{"compound": "α-cristobalite SiO2(101) with 4.9 single silanols per nm²", "system": "reaction O-SiMe3* + InMe3 → O-InMe2* + SiMe4 (inhibitor's displacement; following O-H* + SiMe3(NMe2) → O-SiMe3* + HNMe2; the grafted Si is bonded to one O of the surface), 1.63 nm² cell", "method": "r2SCAN+rVV10", "remark": "not checked against measurements", "Ea from the adsorbed state [eV]": 2.16, "ETS − E(separated reactants) [eV]": 1.22, "reverse activation energy from the adsorbed products [eV]": 2.00, "Ea,overall incl. desorption (largest energy increase from any state to a later one) [eV]": 2.16}
{"compound": "IGZO", "space_group": "P2/m", "system": "Hf-O pair (Hf_In–O_i), Ga and Zn ordered in rows, charge +2, spin 1/2, on the In site with 6 O at a mean 2.19 Å, about Cs symmetry, nucleus: O with 1 Zn at 2.03 Å, 1 Hf at 2.17 Å and 2 In at 2.17 to 2.19 Å, 2.67 Å from the atom with the most spin, mean of 2 alike", "method": "HSE06", "a_iso(¹⁷O) [MHz]": -4.18, "anisotropic ¹⁷O hyperfine coupling constant b (A∥ = a + 2b) [MHz]": -2.99, "atomic spin population (Voronoi partitioning) [electrons]": 0.016, "atomic s spin population ρs (PAW sphere) [electrons]": 0.001, "site-projected net spin of p character (PAW sphere) [electrons]": 0.014}
{"compound": "Si(111) surface with Cl termination", "system": "reaction H(g) + Cl* → HCl(g) (abstraction by a radical) at a surface Si atom, A = 1.15 nm² per surface cell", "method": "r2SCAN+rVV10", "d(H–Cl) at the TS (bond formed) [Å]": 1.69, "TS bond length of the Si–Cl bond that is cleaved [Å]": 2.21, "lower bound on the TS imaginary frequency [cm⁻¹]": 682}